Calculated properties

DFT-LDA gives alpha-Fe₂O₃ an incompressibility of 306 GPa. In the lab, it shows a bulk modulus of 206.6 GPa (corundum).